According to GGA-PBE, N substituting for C in Pb2CGe [R3m] (1 in 7) has a ΔE_sub of -1.1 eV.
According to GGA-PBEsol, a neutral Hf-on-Si antisite (site 1 of 2) in ordered Hf0.5Zr0.5SiO4 [No. 119] (36-site supercell) has a mean outward NN displacement Δr around the defect of 0.226 Å and a maximum atomic displacement in the host lattice of 0.248 Å.
At the HSE06@PBE level, cubic dipotassium hexabromoplatinate (111) (12.2 Å thick) shows a calculated minimum direct band gap of 2.369 eV.
According to GGA-PBE, TaNbMoP3 [Amm2] has a calculated VBM–CBM gap of 0.0 eV.
At the GGA-PBEsol level, the (010) surface of α-V2O5 [Pmmn] (17.3 Å film) shows an ionization potential (IP) of 6.7 eV.
According to GGA-PBEsol, TaMo3N4 (010) [No. 12] (4.3 Å thick) has a DOS near EF (about ±0.2 eV) of 0.615 states/eV per atom.
At the GGA-PBE level, a neutral H interstitial in PtZn2 [No. 225] (24-atom simulation cell, with respect to the elemental phases) shows a defect formation enthalpy ΔHf of 0.5 eV.
At the r²SCAN level, the (110) surface of Zn3SO2 [Cmc21] (5.1 Å film) shows an electron affinity χ of 4.0 eV.
According to HSE, an ultrathin sheet of plumbous bromide (PbBr2) [No. 166] (1-layer slab) has a calculated minimum direct band gap of 4.080 eV. Experiment gives bulk PbBr2 (Pnma) a band gap of 4.23 eV (from exciton spectrum).
At the HSE06@PBE level, an ultrathin sheet of BiSbTe3 (remark: doubtful) shows an ionization potential (IP) of 5.2 eV.
At the GGA-PBEsol level, Ti on the In site in KInTe2 [No. 140] (1 out of 8) shows a ΔE_sub of 0.0 eV.
At the GGA-PBE level, Ta on the Hf site (site 3 of 4) in ordered HfS0.5Se0.75Te0.75 [No. 156] (1 out of 12) (remark: doubtful: it includes the strain energy of another functional's geometry) shows a ΔE_sub of 1.9 eV.